| compound | symmetry | case | method | result |
|---|---|---|---|---|
| hexagonal WC | - | +1.2% [0001] uniaxial strain | PBE | resistivity times mean free path, ρλ (along c) 26.32 10⁻¹⁶ Ω m²; energy relative to the unstrained cell 4.053 meV/atom; uniaxial stress, positive in tension 10.34 GPa |
| YRu2Si2 (yttrium ruthenium silicide) | No. 139 | keeping the LaRu2Si2 lattice | r²SCAN | resistivity times mean free path, ρλ (along c) 11.13 10⁻¹⁶ Ω m² |